We ran r2SCAN meta-GGA on copper magnesium selenide (Cu2MgSe2) in P-3m1, trigonal and found that its formation energy from the elements is -0.6 eV atom⁻¹. When PtCu2Y2SrBa2O10 in C2/m, monoclinic is calculated with r2SCAN+U, the formation energy from the elements is -2.5 eV atom⁻¹. We ran r2SCAN+D4 on HfVI6 in P-31m and found that its formation energy from the elements is -1.0 eV atom⁻¹. When Y4Ni3Sn4 in R3 is calculated with r2SCAN meta-GGA, the formation energy from the elements is -0.5 eV atom⁻¹. When Cd3Se2S in Cc, monoclinic is calculated with r2SCAN+rVV10, the formation energy from the elements is -0.7 eV atom⁻¹. We ran r2SCAN+U on bismuth manganese vanadium oxide (BiMnVO5) in P21/c, monoclinic and found that its formation energy from the elements is -2.1 eV atom⁻¹. When GaAsSe in Pnma, orthorhombic is calculated with r2SCAN+rVV10, the formation energy from the elements is -0.4 eV atom⁻¹. Measurements on SrSe (Fm-3m) find a formation enthalpy of -385.8 kJ/mol (298 K). When rocksalt strontium selenide in Fm-3m, cubic is calculated with r2SCAN+rVV10, the formation energy from the elements is -2.4 eV atom⁻¹. When Sr2AsF in Pmmn, orthorhombic is calculated with r2SCAN meta-GGA, the formation energy from the elements is -2.4 eV atom⁻¹. We ran r2SCAN meta-GGA on Nd11Cu4In9 in Cmmm and found that its formation energy from the elements is -0.5 eV atom⁻¹. We ran r2SCAN+rVV10 on CdBe2Se3 in Cc and found that its formation energy from the elements is -0.8 eV atom⁻¹. When tantalum iron silicide (Ta4Fe4Si7) in I4/mmm, tetragonal is calculated with r2SCAN meta-GGA, the formation energy from the elements is -0.5 eV atom⁻¹.